NiSn2 (P-3m1) by MACE-MPA-0 (machine-learned potential) → lowest zone-center optical phonon frequency (negative if imaginary) 74.15 1/cm
zinc blende SiGe, -1.5% biaxial strain in the (001) plane by GFN1-xTB (tight binding) (remark: doubtful: the gap is so narrow that the bands may be inverted) → effective mass of electrons 0.30 m_e